Simulation summary

In2O3 (Ia-3) with Se on 3.12% of the In sites (9.5×10²⁰ cm⁻³), periodic array of neutral dopants, site beside 6 O, at the undoped r2SCAN lattice, site symmetry 1, no spin-orbit coupling / DFT-r2SCAN (remark: not checked against measurements; another form is close in energy, and other methods may prefer it) / impurity scattering potential for electrons (rms matrix element times cell volume) at q = 0.62 Å⁻¹ and 1.21 eV from the conduction band edge: 100 eV Å³
rutile GeO2:Mo (P42/mnm) with Mo_Ge on 4.17% of Ge sites, 1.5×10²¹ cm⁻³, periodic neutral impurities, r2SCAN lattice of the undoped host, spin-orbit coupling neglected / DFT-r2SCAN (remark: not checked against measurements) / impurity scattering potential for electrons (rms matrix element times cell volume) at q = 0.73 Å⁻¹ and 1.54 eV from the conduction band edge: 39 eV Å³